Computed values

Crystal & Symmetry & System & Theory & Remark & Result & experiment \\
\hline
MgIn2Se2Te2 & C2 & -3.6% biaxial strain in the (001) plane, other dimensions held & OFR2 & - & harmonic average of the effective mass of holes over crystal directions 0.262 m₀ & - \\
hexagonal CaZnSSe & P6$_3$mc & - & DFT-PBEsol & - & harmonic average of the effective mass of holes over crystal directions 0.547 m₀ & - \\
monoclinic NbOBrI$_2$ & C2/m & -0.5% (010) biaxial strain & rev-vdW-DF2 & - & harmonic average of the effective mass of holes over crystal directions 1.191 m₀; energy difference ΔE with respect to the unstrained lattice 0.252 meV atom⁻¹; mean in-plane normal stress in the tension-positive convention -0.195 GPa & - \\
orthorhombic perovskite potassium niobium oxide & - & under 7.5 GPa & AM05 & doubtful & harmonic average of the effective mass of holes over crystal directions 1.427 m₀ & - \\
trigonal ordered AgIn$_{0.5}$Ga$_{0.5}$O$_2$ & P312 & - & DFT-PBEsol & doubtful & harmonic average of the effective mass of holes over crystal directions 1.202 m₀ & - \\
monoclinic ScInGaAlAs$_4$ & Pm & under 1 GPa & DFT-PBEsol & - & harmonic average of the effective mass of holes over crystal directions 0.139 m₀ & - \\
BaSP2O8 & C2/m & - & MS0 & doubtful & harmonic average of the effective mass of holes over crystal directions 2.488 m₀ & - \\
trigonal SrNiSO$_6$ & P312 & -0.5% (0001) biaxial strain & DFT (r2SCAN) & - & harmonic average of the effective mass of holes over crystal directions 2.524 m₀; energy difference ΔE with respect to the unstrained lattice 0.732 meV atom⁻¹; mean in-plane normal stress in the tension-positive convention -1.694 GPa & - \\
orthorhombic ordered Mg$_{0.5}$Hg$_{0.5}$S & Pmc2$_1$ & - & AM05 & - & harmonic average of the effective mass of holes over crystal directions 0.493 m₀ & - \\
MgAl2O4 & R3m & -2.4% uniaxial strain along [11-20] & HSEsol & doubtful & harmonic average of the effective mass of holes over crystal directions 1.782 m₀ & - \\
perovskite potassium tantalum oxide & - & -2% (110) biaxial strain & DFT (LDA) & doubtful & harmonic average of the effective mass of holes over crystal directions 1.387 m₀ & - \\
orthorhombic tridymite (SiO2) & C2221 & +5.4% shear strain between [001] and [100] & DFT-PBEsol & doubtful & harmonic average of the effective mass of holes over crystal directions 2.345 m₀ & - \\
orthorhombic K$_2$SI$_3$Br$_3$ & Fmm2 & +1.6% (001) biaxial strain & hybrid DFT (HSE06) & doubtful & harmonic average of the effective mass of holes over crystal directions 0.859 m₀ & - \\
tetragonal MgCu$_2$TiSe$_4$ & I$\bar{4}$ & in the MgCu$_2$TiS$_4$ lattice & hybrid DFT (HSE06) & doubtful & harmonic average of the effective mass of holes over crystal directions 1.234 m₀ & - \\
ZrO2 & P42/nmc & +2.25% shear strain between [001] and [110] & DFT (r2SCAN) & doubtful & harmonic average of the effective mass of holes over crystal directions 1.520 m₀ & - \\
Cs3Rb2CuBiSb & R3m & - & HLE17 & doubtful & harmonic average of the effective mass of holes over crystal directions 1.454 m₀ & - \\
triclinic C$_{18}$H$_{24}$N$_2$O$_4$ & P$\bar{1}$ & - & DFT (LDA) & - & harmonic average of the effective mass of holes over crystal directions 1.534 m₀ & - \\
Mg2TiO4 & Imma & - & DFT (r2SCAN) & doubtful & harmonic average of the effective mass of holes over crystal directions 2.232 m₀ & - \\
hexagonal caesium dichlorobromide & P6$_3$/mmc & - & TASK & doubtful & harmonic average of the effective mass of holes over crystal directions 2.858 m₀ & - \\
orthorhombic C$_8$H$_4$Cr$_2$S$_8$P$_2$ & Cmce & - & DFT (r2SCAN) & - & harmonic average of the effective mass of holes over crystal directions 1.313 m₀ & - \\
monoclinic LiNb$_{13}$O$_{33}$ & C2/m & [100]–[010] shear strain: +1.5% & DFT (r2SCAN) & doubtful: the cells may differ in a second way, such as a distortion that only some of them made, so their differences needn't come from the stated change & harmonic average of the effective mass of holes over crystal directions 7.732 m₀; energy difference ΔE with respect to the unstrained lattice 0.127 meV atom⁻¹ & - \\
AgCd2GaS4 & Pmn21 & - & DFT-PBEsol & - & harmonic average of the effective mass of holes over crystal directions 0.371 m₀ & - \\
tetragonal BaAl$_2$TiO$_6$ & P4/mmm & - & DFT-PBEsol & - & harmonic average of the effective mass of holes over crystal directions 1.736 m₀ & - \\
trigonal Sr$_3$Mg$_2$Ag$_2$Sb$_4$ & P$\bar{3}$m1 & - & BLYP & - & harmonic average of the effective mass of holes over crystal directions 0.099 m₀ & - \\
Hg2Mg3S4Se & R3m & - & EV93 & - & harmonic average of the effective mass of holes over crystal directions 0.442 m₀ & - \\
fcc Ar & Fm-3m & - & GLLB-SC & doubtful: the result may owe much to the strain of another method's geometry & harmonic average of the effective mass of holes over crystal directions 3.506 m₀ & - \\
monoclinic Nb$_2$Sn$_3$S$_{10}$ & C2/m & [010]–[100] shear strain: +1.5% & optB88-vdW & doubtful & harmonic average of the effective mass of holes over crystal directions 0.826 m₀ & - \\
chalcopyrite copper gallium disulfide & - & +1.5% uniaxial strain parallel to [100] & DFT (LDA) & - & harmonic average of the effective mass of holes over crystal directions 0.393 m₀ & unstrained CuGaS2 (chalcopyrite, I-42d): hole mass = 0.69 m_e \\
rhombohedral indium(III) fluoride & R$\bar{3}$c & - & WC & - & harmonic average of the effective mass of holes over crystal directions 3.016 m₀ & - \\
orthorhombic aluminum monosulfide & Cmcm & in the GaS lattice & rev-vdW-DF2 & - & harmonic average of the effective mass of holes over crystal directions 0.554 m₀ & - \\
Cs6TeSO8F2 & F-43m & +3% biaxial strain in the (111) plane, other dimensions held & hybrid DFT (HSE06) & doubtful & harmonic average of the effective mass of holes over crystal directions 5.255 m₀ & - \\
C26H26F2N2S3 & P-1 & - & PBEsol+D3(BJ) & doubtful & harmonic average of the effective mass of holes over crystal directions 3.903 m₀ & - \\